Calculated properties

4H-SiC, Cd dopant on a Si site, 4H polytype, hexagonal (h) Si site, charge -2 by r2SCAN -> on-site force constant of Cd along the softest direction 15.9 eV/Å², on-site force constant of Cd along the intermediate principal axis 16.2 eV/Å², Cd self-force constant along the stiffest principal axis 16.2 eV/Å²